Ca₅Si₂Bi (space group Fmmm), neutral Ca_Bi defect, 32 atoms/cell; r2SCAN; DOS near E_F (about ±0.4 eV) 0.383 states/eV per atom
Zr₇C₃N₄ (space group Cm), neutral V_Zr defect (site 1 of 7), pure-element reservoirs, 42-atom supercell; HSE06 (remark: doubtful: it includes the strain energy of another functional's geometry); energy of formation 6.41 eV